Calculated properties

With PET-OMat-S (machine-learned potential), we obtain for the point defect Y_Sc in CaMgScIn in F-43m, cubic (substitution level 1/8) a substitution energy of -0.21 eV. With MACE-MPA-0 (machine-learned potential), we obtain for Sn substituting for Si in SrPt3Si2 in P6/mmm (1 in 12) a substitution energy of 0.38 eV. Calculations on the point defect Co_Zn in chalcopyrite-type zinc silicon phosphide (substitution level 1/8) with LDA yield a net spin moment of the cell of 3 μB and a largest spin moment on one atom of 1.741 μB. With PET-OMat-S (machine-learned potential), we obtain for Mg3Y3Cu2Ga in P-62m, hexagonal a shear modulus (Hill average) of 21.03 GPa, a Young's modulus (Hill average) of 56.21 GPa, an elastic constant C11 of 81.53 GPa, an elastic constant C12 of 36.43 GPa, an elastic constant C13 of 53.51 GPa and an elastic constant C33 of 66.24 GPa. Calculations on ordered La4AlSbSe0.5S1.5 in C2/m, monoclinic with r2SCAN yield a volume of 30.3 Å³ per atom. With r2SCAN+SOC, we obtain for a TiMoAl2(100) slab in Imm2, orthorhombic (film 12.2 angstroms in thickness) a calculated band gap of 0.00 eV. With r2SCAN+rVV10, we obtain for the point defect Cl_O (site 2 of 3) in α-BaZrP2O8 in C2/m, monoclinic (substitution level 1/32) a substitution energy of 4.49 eV. With PET-OMat-S (machine-learned potential), we obtain for ScNbCo2 in P4/mmm a bulk modulus of 120 GPa. With PBEsol, we obtain for the (100) surface of PrMnGe in P4/nmm (4.0 Å film) a work function of 3.04 eV. With r2SCAN, we obtain for the point defect Va_Fe⁰ in Y3Fe2B2N3 in I4/mmm, tetragonal (50-atom host supercell) a mean outward shift of the defect site's first shell of neighbours of 0.109 Å and a largest shift of a host atom of 0.131 Å. Calculations on a Sc3TeSe(010) slab in P21/m, monoclinic (film 5.8 angstroms in thickness) with TASK (remark: doubtful: the cell's symmetry or starting geometry may have kept it from a lower structure) yield a density of states within about 0.2 eV of the Fermi level of 0.846 states/eV per atom. Calculations on V3Ru4Ni in I4/mmm, tetragonal with r2SCAN yield a formation energy of -0.26 eV per atom. With PET-OMat-S (machine-learned potential), we obtain for a NiAg2Al5(11-20) slab in R3m, rhombohedral (film 5.7 angstroms in thickness) (remark: doubtful: the cells may differ in a second way, such as a distortion that only some of them made, so their differences needn't come from the stated change) a surface energy of 0.92 J/m². With r2SCAN, we obtain for Ti2W5 in R-3m, rhombohedral a density of states within about 0.4 eV of the Fermi level of 0.808 states/eV per atom. With HSE06, we obtain for the point defect Mn_Pd⁰ (next to 2 Fe, 2 Mn, 6 Ni and 2 Pd) in Mn2FePd3Ni6 in Amm2, orthorhombic (24-atom host supercell) a density of states within about 0.4 eV of the Fermi level of 0.255 states/eV per atom, a spin polarisation near the Fermi level of -10.63 %, a net spin moment of the cell of 37.9 μB and a largest spin moment on one atom of 4.100 μB. With PBEsol, we obtain for YNiP2 in I-4m2, tetragonal a density of states within about 0.2 eV of the Fermi level of 0.314 states/eV per atom, a mean Fermi velocity of 6.085 10⁵ m/s, a shear modulus (Hill average) of 86.85 GPa, a Young's modulus (Hill average) of 214.2 GPa, an elastic constant C11 of 228.0 GPa and an elastic constant C12 of 89.12 GPa. With r2SCAN+rVV10, we obtain for the point defect Fe_Sb in rhombohedral antimony (substitution level 1/32) a substitution energy of 2.47 eV. With r2SCAN+D3(BJ), we obtain for the (11-20) surface of CdZn3S4 in R3m (9.6 Å film) an ionization energy of 6.29 eV. With HSE06, we obtain for the point defect Se_O (5-fold site) in Ti4O5 in I4/m, tetragonal (substitution level 1/20) a density of states within about 0.4 eV of the Fermi level of 0.217 states/eV per atom. Calculations on the point defect Sc_Ag⁰ in Sc4Pd2AuAg in R-3m, rhombohedral (32-atom host supercell) with r2SCAN yield a mean outward shift of the defect site's first shell of neighbours of 0.085 Å and a largest shift of a host atom of 0.190 Å. Calculations on Sr substituting for K in RbKHgTe in F-43m (1 in 8) with PET-OMat-S (machine-learned potential) yield a substitution energy of -0.47 eV. With PBEsol, we obtain for ordered Hf0.5Zr0.5O2 in Pmn21, orthorhombic a volume of 9.8 Å³ per atom. With r2SCAN+rVV10, we obtain for a trinickel aluminide(100) slab in Pmmn, orthorhombic (film 6.1 angstroms in thickness) a work function of 5.07 eV. Calculations on the point defect Sn_Ir⁰ (site 2 of 3) in Sc2Ir3Sn2 in R3m, rhombohedral (28-atom host supercell) with HSE12s yield a density of states within about 0.4 eV of the Fermi level of 0.221 states/eV per atom. Calculations on α-GeTe in R3m with HSE06 yield a calculated widest gap near the Fermi level of 0.766 eV and a calculated gap between filled and empty levels of 0.766 eV. Experimentally, it has an optical gap of 0.5 eV. Calculations on a LuNiAl2(110) slab in Cmcm, orthorhombic (film 11.1 angstroms in thickness) with r2SCAN+rVV10 yield a density of states within about 0.2 eV of the Fermi level of 0.544 states/eV per atom. Calculations on ordered Ba0.5Sr0.5PbO2 in Cmmm, orthorhombic with LDA (remark: doubtful: the gap is so narrow that the bands may be inverted) yield a hole mass (harmonic mean over directions) of 0.092 m_e. Calculations on the point defect Ga_Hg in KHgC2N2I in Cmcm, orthorhombic (substitution level 1/6) with HSE06 (remark: doubtful: it includes the strain energy of another functional's geometry) yield a substitution energy of 0.79 eV. With LDA, we obtain for a sheet of VSe5 in Cmcm (1 layer) a spin polarisation near the Fermi level of 64.87 % and a largest spin moment on one atom of 1.007 μB. Calculations on a LuCu2Si2(100) slab in I4/mmm, tetragonal (film 5.8 angstroms in thickness) with r2SCAN (remark: doubtful) yield a density of states within about 0.2 eV of the Fermi level of 0.431 states/eV per atom. Calculations on RbCa2Cl5 in Immm, orthorhombic with PBEsol yield a formation energy of -2.36 eV per atom. With PBEsol, we obtain for the point defect Va_Sr⁰ in Sr3AuIn3Ge2 in P31m, trigonal (27-atom host supercell) a mean outward shift of the defect site's first shell of neighbours of -0.058 Å and a largest shift of a host atom of 0.232 Å.